First-principles data

formula	symmetry	system	functional	result
La-In compound La2In	P-6m2	(11-24) facet	DFT-r2SCAN	surface energy 0.8 J m-2
three-layer Aurivillius La2Bi2Ti3O12	-	-	DFT-r2SCAN	heat of formation -3.0 eV atom⁻¹
strontium lutetium oxide Sr3Lu4O9	R3	-	DFT-HSE06	computed direct band gap 4.97 eV
Mn3Ga2Si3O12 garnet (110) surface	-	-	r2SCAN+U	E_vac − E_VBM 5.2 eV